According to r2SCAN, the AlB2-type Ga2Ca(10-11) surface has a vacuum work function of 2.80 eV.
According to r2SCAN+rVV10, the (10-11) surface of Sr2H3I [P-3m1] has an E_vac − E_VBM of 4.37 eV.
At the r2SCAN+rVV10 level, spinel CdEr2S4 shows a K0 of 73 GPa.
According to r2SCAN+rVV10, InGeTe [R-3m] has a density of 5.61 g/cm3, an energy relative to the most stable decomposition products of 38 meV per atom, a cohesive energy Ec of 3.32 eV/atom and a DOS at EF of 0.01 per eV per atom.
According to the study of a defect (r2SCAN, against HSE06's band edges), palladium incorporated on the tin sublattice in SnCd2SiP4 [I-4] has a defect formation enthalpy at mid-gap EF under the growth conditions most favourable to the defect of 2.43 eV.
According to r2SCAN, the L12 Rh3Ta(1 1 1) surface has an adsorption energy of H2O calculated with the r²SCAN functional of -0.84 eV, an adsorption energy of NH3 calculated with the r²SCAN functional of -1.18 eV and an E_ads(H2O) − E_ads(NH3) (r2SCAN) of 0.34 eV.
At the r2SCAN+rVV10 level, SnZnCu2Te3S [Cm] shows an average volume per atom of 25.8 Å3/atom.
According to HSE06, La3In5O12 (lanthanum indium oxide) [Ia-3d] (NSP calculation) has a calculated smallest direct band-gap energy Eg,dir of 3.71 eV and a density of 6.61 g/cm3.
According to r2SCAN, a (21-30)-oriented surface of BiInO2 (bismuth indium oxide) [P63/mmc] has a surface energy γ of 0.82 J m-2.
At the r2SCAN level, CaB2O4-I shows a calculated smallest direct band-gap energy Eg,dir of 6.15 eV.
According to r2SCAN, intermetallic TcPt8 [I4/mmm] has a net spin moment of 0.31 μ_B/atom.
According to HSE06, NdSbO4 [C2/c] has a density of 6.86 g/cm3 and an energy relative to the most stable decomposition products of 40 meV per atom.